First-principles data

With r²SCAN ΔSCF on r²SCAN+rVV10 geometries, we obtain for a surface Si atom (bonded to 4 Si; 2.1 Å below the adsorbate-free surface's top heavy atom; one of 2 alike) beside reacted HF (split into F (on Si) and H (on Si)) on unpassivated Si(111) surface in the 2×2 adatom–rest-atom structure (surface coverage 0.65 nm⁻²) (remark: the real surface's full reconstruction is left out; other products may be lower) an EB(Si 2p3/2) (adsorbate-free surface E_vac = 0, calibrated to one experimental line) of 103.91 eV, a silicon 2p3/2 core-electron binding energy shift (ΔCEBE) from the same level in the substrate of -0.17 eV, an initial-state term of ΔEB(Si 2p3/2) relative to the substrate line of -0.23 eV and a ΔBE_final(Si 2p3/2) vs. substrate peak of 0.06 eV.

With DFT-r2SCAN, we obtain for the recoil ejection of Zr from the surface of fluorinated monoclinic-ZrO2(001) slab with 7.5 bridging F atoms/nm² (out-of-plane outward kick to Zr, surface bonds 4 Zr-O and 2 Zr-F, 1.14 Å below the highest atom, 1.07 nm² cell, T 0 K) (remark: not checked against measurements; the free atom's calculated spin isn't the real one's) a single-point removal energy of neutral Zr with no geometry optimization of 24.42 eV.

With rev-vdW-DF2//r²SCAN+rVV10, we obtain for the reaction Zr* + 4 F* + 3 Si(CH3)3(OCH3)(g) → Zr vacancy + ZrF(OCH3)3(g) + 3 SiF(CH3)3(g) at a top Zr atom (originally bonded to 6 F) on β-ZrF4(-111) slab (surface unit cell of 1.80 nm²) (remark: r2SCAN+rVV10 missed its lab check on which materials etch) an overall ΔE per removed atom of 1.78 eV.

With r²SCAN molecular dynamics, we obtain for the recoil ejection of HfF from the surface of rearranged form of amorphous HfO2 with F, then modified (O replaced by 2 F: 0.8 per nm²) (simulated at 0 K in a 1.19 nm² cell, one trajectory: HfF (2 Hf-O and 5 Hf-F bonds to the surface, Hf 1.77 Å below the highest atom) kicked as a whole along the outward normal with 16.41 eV, the departing fragment being the kicked atoms plus any ligands held on them, less any that have broken away) (remark: may be off, as the trajectory didn't conserve energy well; a learned potential made the glass) a restoring force on the departing fragment at 14.38 fs of 5.11 eV/Å, a restoring force on the departing fragment at 26.65 fs of 6.67 eV/Å, a restoring force on the departing fragment at 42.41 fs of 6.45 eV/Å, a restoring force on the departing fragment at 62.38 fs of 3.72 eV/Å, a restoring force on the departing fragment at 84.28 fs of 2.86 eV/Å and a restoring force on the departing fragment at 110.31 fs of 1.19 eV/Å.

With HSE06-D3(BJ)//r²SCAN+rVV10 with a CCSD(T) cluster correction, we obtain for the etch step (*N)2SiF2 + HCl(g) → (*N)SiClF2 + *NH (HCl breaking the Si-N back bond; once the site has reacted with 1 HF; the site also has a dative bond to *NH2) on (0001) face of beta-Si3N4 bearing 6.0 fluorine atoms and 6.0 NH groups per square nanometer (1.50 nm² supercell) (remark: r2SCAN+rVV10 missed its lab check on barriers; other bonds change too) a backward barrier of 3.06 eV.

Calculations on the reaction Si-H + H2S → Si-SH + H2 of one molecule with one Si-H bond in Si40C44H60 model of a-SiC:H at 42 at% H (at one 1.51 Å bond picked as typical, with the attacked Si bonded to 1 H and 3 C, and the leaving H to 1 Si, in the product) with r²SCAN+rVV10 (remark: the glass is a bond-switching model) yield a distance of the molecule's sulfur atom from the attacked silicon atom of 2.20 Å.

Calculations on vacancy-compensated Sc-doped Pca2₁ HfO2, Sc on 12.5% of cation sites and vacancies on 3.12% of O sites (film orientation (111), +2% biaxial strain, single quasi-random Hf28Sc4O62 supercell, lowest unconstrained path located for switching 32 formula units) with r²SCAN+rVV10 yield an average volume per cation in the transition-state structure of 33.74 Å3 and a calculated Eg (at the transition state) of 4.19 eV.

With rev-vdW-DF2, we obtain for atomic Cl adsorbed on Si-terminated CoSi2(111) precovered with 1.3 iPr-amd per nm² (1.49 nm² cell, iPr-amd: N,N'-diisopropylacetamidinate) (remark: this method missed its lab check on clean surfaces) a binding energy to the surface (negative if bound) of -3.39 eV.

With one-shot HSE06 on r²SCAN+rVV10 orbitals and geometries, we obtain for a free-standing 8-cation-layer (0001) slab of hexagonal P-3m1 La2O3 (pristine surface, indexed using lattice parameters 3.9, 3.9 and 6.1 Å) (remark: not checked against measurements; the k-mesh can miss a band edge) an ionisation energy I (mean of top and bottom faces) of 6.40 eV, an electron affinity referenced to the mean vacuum level of the two surfaces of 0.94 eV and a calculated Eg (counting any surface states) of 5.46 eV.

With PBE0-D3(BJ)//ωB97X-D3(BJ), we obtain for the gas-phase dissociative ionization e⁻ + MgCp(OtBu) → MgCp⁺ + OtBu + 2 e⁻ (remark: not checked against measurements) a thermochemical onset at 0 K of 10.52 eV.

Calculations on an O atom (bonded to 2 In and 2 Ga; 3.90 Å from the defect) at interstitial H (charge +1; as a hydroxyl; nearest metals Zn at 2.4 Å, Ga at 2.4 Å, In at 2.6 Å, In at 2.6 Å and In at 2.7 Å) in amorphous 1:2:1 indium-gallium-zinc oxide with DFT-r2SCAN (remark: not checked against measurements; a learned potential made the glass; without the cell's charged background, about 0.2 eV higher per unit of positive charge; with the core hole its sign may differ) yield an initial-state O 1s core-level binding energy shift relative to the O average in the defect-free film of 0.99 eV and a ΔEB(O 1s, initial state) with respect to the same site in the defect-free cell of 0.19 eV.

With PBE0-D3(BJ)//ωB97X-D3(BJ), we obtain for the reactant complex of the gas-phase ligand exchange ScHCl2 + AlH3 → ScH2Cl + AlH2Cl (singlet) (remark: not checked against measurements) a relative enthalpy ΔH at 298 K (isolated reactants taken as zero) of -191.1 kJ mol⁻¹.

With r²SCAN+rVV10, we obtain for ZrN (100) surface, bare before adsorption, with 28.6 × 10¹⁴ F atoms/cm² adsorbed (surface unit cell of 0.84 nm²) (remark: a rebuilt layer, which a real surface needn't reach; its electronic state is in doubt; the slab may be too thin) an initial-state mean Bader charge of the surface zirconium atoms that go on to bond 1 added F of 1.91 e, a mean Bader charge of surface Zr bonded to 1 added F, after modification of 2.20 e, a mean Zr–N back-bond length before modification, for back bonds that stay intact, surface Zr bonded to 1 of the added F of 2.288 Å and a mean Zr–N back-bond length after modification, intact back bonds of surface Zr bonded to 1 added F of 2.280 Å.

Calculations on the band of the symmetric N-C stretch of CH3 bonded to N (2 modes per cell) at the reacting site after the step O-Mo(NMe2)3* → O-MoH(NMe2)2* + MeN=CH2 (earlier: Mo(NMe2)4 binds at O-H and loses NMe2 as HNMe2) on α-cristobalite SiO2(101) surface with 4.9 single silanol groups per nm² (1.6 nm² supercell) with r²SCAN+rVV10 (remark: such values missed their lab check in r2SCAN+rVV10; the product may have lower forms) yield a mean harmonic wavenumber weighted by IR intensity of 953 cm^-1 and a harmonic frequency of the deuterated isotopologue (D replacing H) of 826 cm^-1.

Calculations on an O atom (of a hydroxyl; neighbours Ga at 1.88 Å (which has 4 O), Zn at 2.15 Å (5 O), In at 2.32 Å (6 O); H at 1.023 Å; 1.02 Å from the defect) at interstitial H (charge +1; as a hydroxyl; nearest metals In at 2.5 Å, Ga at 2.6 Å, Zn at 2.6 Å, In at 2.6 Å and In at 2.7 Å) in amorphous 3:1:1 indium-gallium-zinc oxide (convolved with a 1 eV broadening function, energies calibrated on the observed peak of ZnO) with r²SCAN with a full core hole (remark: not checked against measurements; a learned potential made the glass) yield an O K-edge XAS peak cross-section (1st of 2 peaks) of 1.02 Mb and a σ_peak (O K-edge, 2nd of 2 peaks) of 1.23 Mb.

Calculations on an O atom (neighbours Ga at 1.83 Å (which has 4 O), Zn at 1.98 Å (5 O), Zn at 2.02 Å (4 O), In at 2.24 Å (6 O); 2.24 Å from the defect) at an O vacancy (charge +2; the missing O was bonded to 2 Ga and 2 Zn; nearest metals Ga at 2.1 Å, Zn at 2.2 Å, Zn at 2.3 Å, Ga at 2.4 Å and In at 3.4 Å) in a-InGaZnO4 (cooling rate 3 K/ps) with r²SCAN with half a core hole (remark: such values missed their lab check; a learned potential made the glass) yield an O K-edge XAS onset shift vs. the same atom in the defect-free structure of -0.37 eV and an O K-edge absorption centroid shift relative to the same atom without the defect of -0.39 eV.

With optB88-vdW//rev-vdW-DF2, we obtain for the reaction ScCp2Cl* → Sc(cyclo[CCHCHCHCH])CpCl* + H* on Al/Sc-terminated Al3Sc(111) precovered with 3.4 CH3CH(CH2)CH3 per nm² (2.03 nm² surface supercell) (remark: the same calculation in rev-vdW-DF2 missed its lab check on clean surfaces' barriers) an activation energy from the adsorbed reactant of 1.66 eV and a transition-state level on the energy profile, with the gas-phase reactant as zero of 0.87 eV.

Calculations on the gas-phase reaction WOF4(NCMe) → WOF4 + MeCN (NCMe: acetonitrile) with a collision-limit estimate on ωB97M(2)//PBE0-D3(BJ) (remark: not checked against measurements) yield an upper-bound log10 k(p→∞) at 200 °C, with k in s⁻¹ of 8.7, an upper-bound log10 k(p→∞) at 300 °C, with k in s⁻¹ of 10.2 and an upper-bound log10 k(p→∞) at 400 °C, with k in s⁻¹ of 11.2.

With HISS, we obtain for the V_Ga-H complex near the interface of Al2O3 on GaN(0001) (Al2O3/GaN interface 1, gallium-polar (0001) orientation of the GaN, 3.4 Å into the GaN) (remark: one site in one model; the defect moves or rebonds away from this site; includes a wider rearrangement of the stack; the same calculation in HSE06 missed its lab check) a trap energy ET − EV for the +4/+3 transition, with respect to the GaN valence band of 0.94 eV and a trap energy ET − EV for the +3/-1 transition, with respect to the GaN valence band of 1.93 eV.

With DFT-r2SCAN, we obtain for Hf0.5Zr0.5O2 in the tetragonal P42/nmc phase with Se at an anion-site fraction of 6.25% (stress-free, Hf16Zr16O60Se4 SQS supercell, one configuration) (remark: not checked against measurements; the tetragonal cell is distorted, and is tetragonal only on average) an average high-frequency dielectric constant ε∞ of 5.33.

Calculations on the Ti impurity in a Σ5(001) twist boundary of FCC Ir (replacing Ir, 2.71 solute atoms per nm²) with r²SCAN + Landauer transport (remark: this method missed its lab check on pure metals' clean boundaries; may not be converged) yield a change in specific resistance relative to the clean grain boundary of 0.164 fΩ m², a specific resistance of 0.768 fΩ m², an average electron reflection coefficient of 60.9 % and a ballistic Landauer conductance per unit area of 0.7929 ×10¹⁵ S/m².

With rev-vdW-DF2, we obtain for the elementary step NH3(ads) + Br(ads) → NH2(ads) + HBr(ads) on the Si-terminated (110) surface of Mo5Si3 a length of the breaking N-H bond in the transition state of 1.48 Å, a H-Br bond length in the transition state (forming bond) of 1.61 Å, a modulus of the imaginary harmonic frequency of the transition structure on a rigid slab of 637 cm^-1, a net atomic Bader charges summed over the adsorbate in the transition state of -0.49 e and a ZPVE correction to the forward barrier height of -0.18 eV.

Calculations on silicon substituted for carbon near the interface of SiO2 with the (11-20) face of 4H-SiC (4-fold Si-coordinated site in 4H-SiC, 6.8 Å away from interface 1) with TASK (remark: one site in one model; one charge is only metastable; the same calculation in HSE06 missed its lab check) yield a trap energy ET − EV for the +2/+1 transition, with EV of 4H-SiC of -0.38 eV.

Calculations on the vacancy–Si complex (V_B–Si_B) in c-BN (charge 0, spin 1, about Cs symmetry, nucleus: B with 4 N at 1.51 to 1.58 Å, 4.1 Å from the atom with the most spin, mean of 2 alike) with PBEsol on HSE06 geometries yield an a_iso(¹¹B) of -4.50 MHz, a ¹¹B anisotropic hyperfine constant b (A∥ = a + 2b) of 1.17 MHz and a net unpaired spin inside the atomic Voronoi polyhedron of 0.003 electrons.